{"formula": "a-HfO2 on a-In3GaZn2O8", "case": "Hf atom (bonded to 8 O at 2.04 to 2.42 Å; 5.2 Å into the amorphous HfO2 from the interface) in a stack", "xc": "r2SCAN ΔSCF on HSE06 geometries", "remark": "atoms' shifts narrowly missed their lab check; one small model of the interface; the frozen core made Hf's shifts 21% too large in test molecules", "ΔE_B(Hf 4f) referenced to the average line position inside the a-HfO2 layer [eV]": -0.35}
{"formula": "gas-phase reaction Ti(hmds)(OMe)3 → Ti(OMe)3 + hmds", "case": "hmds: bis(trimethylsilyl)amido", "xc": "r2SCAN-D4//PBE0-D3(BJ)", "remark": "not checked against measurements", "BDE at 298 K [kJ/mol]": 374.5}
{"formula": "C", "sg": "Fd-3m", "case": "substitutional molybdenum impurity (Mo_C), net charge +1, 1 unpaired e⁻, 1E20 defects/cc, free-carrier scattering omitted", "xc": "r2SCAN + T-matrix and Boltzmann transport", "remark": "this method missed its lab check on dopants that give free carriers; leaves out scattering by the defect's spin or reorientation; rough, as its electronic state depends on the k-points", "LTC at 300 K with the defect modelled solely by its mass difference ΔM [W/(m K)]": 553, "κ_L (300 K, defect IFC perturbation only) [W/(m K)]": 424}
{"formula": "gaseous Si(OtBu)", "case": "name: (tert-butoxo)silicon", "xc": "ωB97X-D3(BJ)", "Si–O interatomic distance [angstrom]": 1.635}
{"formula": "polar orthorhombic (Pca21) Hf0.5Zr0.5O2 with Si on 6.25% of the cation sites", "case": "(111) film at 0% biaxial strain, one quasi-random Hf15Zr15Si2O64 cell, lowest unconstrained path found for polarization reversal in 32 formula units", "xc": "DFT-PBEsol", "remark": "not checked against measurements; may be too low", "ferroelectric switching barrier [meV per formula unit]": 1.4}
{"formula": "amorphous InGaZnO_x (In/Ga/Zn molar ratio 3/1/2)", "case": "O atom (of a hydroxyl; neighbours Zn at 1.97 Å (which has 5 O), In at 2.31 Å (5 O), In at 2.34 Å (5 O); H at 0.998 Å; 1.0 Å from the defect) at interstitial H (charge +1; as a hydroxyl; nearest metals Zn at 2.3 Å, Zn at 2.3 Å, In at 2.6 Å, In at 2.9 Å and In at 3.0 Å), broadening of 1 eV, energy axis shifted so the ZnO peak matches experiment", "xc": "r2SCAN with half a core hole", "remark": "not checked against measurements; a learned potential made the glass", "absolute height of the 1st of 4 peaks in the oxygen K-edge absorption spectrum [Mb]": 0.86, "peak absorption cross section at the oxygen K edge (2nd peak out of 4) [Mb]": 1.11, "O K-edge absorption cross section at the 3rd of 4 peaks [Mb]": 1.26, "maximum cross-section of the 4th of 4 peaks in the O K-edge absorption spectrum [Mb]": 0.43}
{"formula": "Ti-substituted Hf0.5Zr0.5O2 (monoclinic, P21/c) with a Ti cation fraction of 6.25%", "case": "no applied stress, one SQS realization with cell contents Hf15Zr15Ti2O64", "xc": "DFT (r2SCAN)", "remark": "not checked against measurements", "⟨ε_∞⟩": 4.81}
{"formula": "gas-phase ion-pair formation e⁻ + SiH(OMe)2 → SiH(OMe)⁻ + OCH3⁺ (rearranged) + e⁻", "xc": "CCSD(T)//ωB97X-D3(BJ)", "remark": "not checked against measurements", "0 K thermochemical limit for the reaction [eV]": 10.12}
{"formula": "O-site vacancy in 2:1 In:Zn amorphous oxide (cation atomic ratio)", "case": "model 4 (168 atoms/cell), Fermi level at E_C, reservoir ½O2", "xc": "DFT (r2SCAN)", "remark": "a learned potential made the glass; not checked against measurements", "formation energy of the energetically most favourable site, charge +2 [eV]": 1.06, "formation energy of the energetically most favourable site, charge 0 [eV]": 2.64}
{"formula": "silicon (100) surface (2×1) whose dimers each carry one hydrogen atom and one OH group, with all the groups on the same side of the row", "case": "C atom (in C9H24HfN3; bonded to 2 H, N and C; one of 3 alike) of the adsorbed product of the step O-H* + Hf(NEtMe)4 → O-Hf(NEtMe)3* + HNEtMe, at a coverage of 0.85/nm²", "xc": "PBEsol ΔSCF on r2SCAN+rVV10 geometries", "remark": "not checked against measurements; the product may have lower forms", "ΔBE(C 1s) vs. gas-phase TEMAHf (reference C bonded to 2 H, N and C) [eV]": -0.82}
{"formula": "bare Ru(0001) following oxygen adsorption, 23.8 × 10¹⁴ cm⁻² O added", "case": "0.76 nm² surface cell", "xc": "r2SCAN+rVV10", "remark": "a rebuilt layer, which a real surface needn't reach; from a provisional projection; r2SCAN+rVV10's magnetism here may be an artefact", "initial mean ICOHP of intact Ru–Ru backbonds, surface Ru later bonded to 3 added O [eV]": -1.57, "mean ICOHP of the intact Ru–Ru back bonds after modification, for surface Ru bonded to 3 added O [eV]": -1.26}
{"formula": "β-Si3N4(0001) with 6.0 NH2 and 6.0 NH per nm²", "case": "band of the N-H stretch of weakly hydrogen-bonded NH bonded to two Si (one mode per cell) at the reacting site after the step N-H* + MoF6 → N-MoF5* + HF, 1.5 nm² cell", "xc": "rev-vdW-DF2", "remark": "not checked against measurements; the product may have lower forms", "I_IR per cell (E ⊥ surface) [km/mol]": 14}